DFT results

BaInTeO6 (space group P312), neutral barium interstitial, 27-site supercell | LDA | DOS within ~0.4 eV of E_F: 0.602 states/eV per atom